{"formula": "Hf(CH3) on Si-terminated HfSi(210) (b < c < a setting)", "xc": "RPBE//rev-vdW-DF2", "remark": "the same calculation in rev-vdW-DF2 missed its lab check", "formation energy w.r.t. Hf(s) + CH4(g) + H2(g) [eV]": 1.35}